{"compound": "Fr2NbF6", "space_group": "C2/m", "method": "HSE06", "calculated E_gap [eV]": 2.3}
{"compound": "Tl2WOF5", "space_group": "I4mm", "method": "HSE06", "calculated E_gap [eV]": 2.8}
{"compound": "PbMnF6", "space_group": "Fm-3m", "method": "HSE06", "calculated E_gap [eV]": 3.9}
{"compound": "AgBiCuO4", "space_group": "Imma", "method": "HSE06", "calculated E_gap [eV]": 0.3}
{"compound": "CaCo6P4", "space_group": "P-6m2", "method": "r2SCAN", "calculated E_gap [eV]": 0.0}
{"compound": "monoclinic GaTe", "method": "HSE06", "calculated E_gap [eV]": 1.7, "experiment": "band gap = 1.8 eV (layered, 0 K)"}
{"compound": "BaCaZr8(PO4)12", "space_group": "P-1", "method": "HSE06", "calculated E_gap [eV]": 6.3}
{"compound": "SrAgScTe2Se", "space_group": "Cmcm", "method": "HSE06", "calculated E_gap [eV]": 1.2}
{"compound": "Ag2ZnO4", "space_group": "I4_1/a", "method": "HSE06", "calculated E_gap [eV]": 2.2}
{"compound": "La2ZnSn2", "space_group": "C2/m", "method": "HSE06", "calculated E_gap [eV]": 0.0}
{"compound": "Pt2RhIn", "space_group": "I4/mmm", "method": "r2SCAN", "calculated E_gap [eV]": 0.0}
{"compound": "Ti6AgSn", "space_group": "P-6m2", "method": "r2SCAN", "calculated E_gap [eV]": 0.0}
{"compound": "MgTi6S12", "space_group": "C2/m", "method": "HSE06", "calculated E_gap [eV]": 0.0}
{"compound": "Mg3Ru3Ge2Si", "space_group": "P-62m", "method": "HSE06", "calculated E_gap [eV]": 0.0}
{"compound": "CaLuO(BO3)", "space_group": "Pnma", "method": "HSE06", "calculated E_gap [eV]": 6.1}
{"compound": "RbCr(CO3)2", "space_group": "R-3", "method": "HSE06", "calculated E_gap [eV]": 4.7}
{"compound": "Yb2NiIrO6", "space_group": "C2/m", "method": "HSE06", "calculated E_gap [eV]": 0.6}
{"compound": "MgCdS2", "space_group": "P1", "method": "HSE06", "calculated E_gap [eV]": 3.0}
{"compound": "Ra2CoF6", "space_group": "I4/mmm", "method": "HSE06", "calculated E_gap [eV]": 5.0}
{"compound": "AuInAs2", "space_group": "C2/m", "method": "HSE06", "calculated E_gap [eV]": 0.0}
{"compound": "Na4PuHf3S8", "space_group": "R-3m", "method": "HSE06", "calculated E_gap [eV]": 0.0}
{"compound": "GdSc3(BO3)4", "space_group": "R32", "method": "HSE06", "calculated E_gap [eV]": 6.5}
{"compound": "In6Br5Cl", "space_group": "Immm", "method": "HSE06", "calculated E_gap [eV]": 1.4}
{"compound": "ScIBr2", "space_group": "C2/m", "method": "HSE06", "calculated E_gap [eV]": 3.5}
{"compound": "Ba3ZnGa4", "space_group": "Pmmn", "method": "r2SCAN", "calculated E_gap [eV]": 0.0}
{"compound": "Ti2S3", "space_group": "P-31c", "method": "HSE06", "calculated E_gap [eV]": 0.0}
{"compound": "CrReO4", "space_group": "C2/m", "method": "HSE06", "calculated E_gap [eV]": 1.0}
{"compound": "SrPb2MnCl8", "space_group": "P2/m", "method": "HSE06", "calculated E_gap [eV]": 4.5}
{"compound": "Ba2Ge5Si3O18", "space_group": "P-6", "method": "HSE06", "calculated E_gap [eV]": 5.3}
{"compound": "Rb2CeScS4", "space_group": "P2/m", "method": "HSE06", "calculated E_gap [eV]": 2.5}
{"compound": "K4TeO5", "space_group": "I4", "method": "HSE06", "calculated E_gap [eV]": 3.5}
{"compound": "Si(SO4)2", "space_group": "C2/m", "method": "HSE06", "calculated E_gap [eV]": 7.4}